DFT (PBEsol) predicts that a Lu_Y center in Y3Rh2NiIn3 (P31m) (1 in 9) has a substitution energy E_sub of 0.1 eV. r2SCAN+rVV10 predicts that a Cd_Pd center (10-fold site) in ScPdSn (P-62c) (1 in 12) (remark: doubtful) has a substitution energy E_sub of 1.5 eV.